| crystal | space group | case | method | remark | result |
|---|---|---|---|---|---|
| SrMg$_{2}$PtGa | I4mm, No. 107 | - | HISS+SOC | - | calculated band gap 0.00 eV |
| (11$\bar{2}$0)-oriented FeCo$_{4}$Ni$_{2}$ surface | R3m, No. 160 | 6.1 Å slab | DFT (r2SCAN) | - | calculated band gap 0.00 eV |
| SrCaLa$_{2}$In$_{4}$ | R$\bar{3}$m, No. 166 | Ag$_{In}$ (14-fold site), 1/16 substitution | hybrid DFT (HSE06) | - | N(E) within ~0.4 eV of E$_{F}$ 0.549 states/eV per atom |
| Mg$_{2}$Ge | P4/nmm, No. 129 | Pb$_{Mg}$ (12-fold site), 1/16 substitution | SOGGA11 | - | ΔE$_{sub}$ 1.27 eV |
| Ca4Ir4RuAu3 | P2/m | - | DFT (PBEsol) | - | N(E) within ~0.4 eV of E$_{F}$ 0.687 states/eV per atom; G$_{VRH}$ 57.04 GPa; Hill Young's modulus E$_{H}$ 151.0 GPa; ω$_{max}$(Γ) of the simulation cell 237.5 cm-1; enthalpy of mixing ΔH$_{mix}$ from the Imma end members CaIrAu and CaIrRu -21.59 meV atom⁻¹; Hill-averaged Poisson ratio 0.324 |
| PtNi3 | Cmmm | Ga substituting for Pt, 1 in 8 | MACE-MPA-0 (machine-learned potential) | - | ΔE$_{sub}$ -0.86 eV |
| Zr3S5Te | R3 | - | r2SCAN+D3(BJ) | - | direction-averaged hole mass m$_{h}$ (harmonic mean) 0.456 m_0 |
| (001)-oriented Pb$_{2}$SO$_{4}$F$_{2}$ surface | C2/c, No. 15 | 4.1 Å slab | hybrid DFT (HSE06) | - | ionization energy 7.35 eV |
| ordered In$_{0.6}$Al$_{0.4}$Sb | I$\bar{4}$m2, No. 119 | neutral V$_{Sb}$ (next to 2 Al and 2 In), 30-atom cell, chemical potentials of the pure elements | DFT-LDA | doubtful: it includes the strain energy of another functional's geometry | E$_{f}$ 3.12 eV |
| AuAg$_{12}$Sn$_{3}$ | Amm2, No. 38 | neutral Sn$_{Ag}$ (site 1 of 7), 32-atom cell, chemical potentials of the pure elements | hybrid DFT (HSE06) | doubtful: it includes the strain energy of another functional's geometry | E$_{f}$ 0.35 eV |
| ordered Sn$_{0.5}$Ge$_{0.5}$ | P$\bar{4}$m2, No. 115 | P$_{Ge}$ (next to 2 Ge and 2 Sn), 1/16 substitution | BEEF-vdW | doubtful | ΔE$_{sub}$ 0.24 eV |
| Ga2SeS | Pm | sheet, 1 layer | rVV10 | - | electron effective mass 0.19 m_0 |
| Fe$_{3}$CoN$_{4}$ | P$\bar{4}$3m, No. 215 | - | rSCAN | - | N(E) within ~0.4 eV of E$_{F}$ 0.540 states/eV per atom |
| ScCo2 | P63/mmc | (10-10) surface, 4.1 Å film | hybrid DFT (HSE06) | - | magnetic moment per atom 1.00 μB per atom |
| CeO$_{2}$ | - | (111)-oriented film, ~9 Å thick | MS0 | - | ionization energy 6.48 eV |
| Sc$_{3}$Pd$_{2}$Ge$_{4}$ | C2/m, No. 12 | - | hybrid DFT (HSE06) | - | N(E) within ~0.4 eV of E$_{F}$ 0.287 states/eV per atom |
| Sc5CN4 | I4/m | (001) surface, 9.0 Å film | optB88-vdW | doubtful: it includes the strain energy of another functional's geometry | surface energy γ 1.53 J m⁻² |
| KNa$_{2}$LaCl$_{6}$ | R3, No. 146 | Li$_{Na}$ (site 1 of 2), 1/6 substitution | DFT (r2SCAN) | - | ΔE$_{sub}$ 0.17 eV |
| GeSiC | I41md | (110) surface, 4.7 Å film | hybrid DFT (HSE06) | - | E$_{vac}$ − E$_{CBM}$ 2.90 eV |
| (100)-oriented SrSeO$_{3}$ surface | Pnma, No. 62 | 6.2 Å slab | hybrid DFT (HSE06) | - | surface energy γ 0.23 J m⁻² |
| (100)-oriented MgSnFeF$_{6}$ surface | C2, No. 5 | 7.9 Å slab | DFT (r2SCAN) | - | largest atomic spin magnetic moment 3.506 μ_B |
| (11$\bar{2}$0)-oriented YScCu$_{2}$Ga$_{2}$ surface | P$\bar{3}$m1, No. 164 | 6.4 Å slab | DFT (PBEsol) | - | vacuum work function 4.19 eV |
| Hf6ZrTi2 | P6/mmm | (10-10) surface, 4.2 Å film | DFT (r2SCAN) | - | N(E) within ~0.2 eV of E$_{F}$ 1.635 states/eV per atom |
| LaPtPdIn | P-6m2 | Ni substituting for Pt, 1 in 8 | DFT (r2SCAN) | - | cell length a 4.635 Å; unit-cell edge length c 9.449 Å; doped-site bond distance d$_{avg}$, averaged over the 11 nearest neighbours 2.998 Å; change in average atomic volume -0.512 % |